First-principles data

Within DFT-PBEsol, Pb3Sn2SeTe4 (space group R-3m) is found to have a lowest zone-center optical phonon frequency (negative if imaginary) of 33.08 cm-1.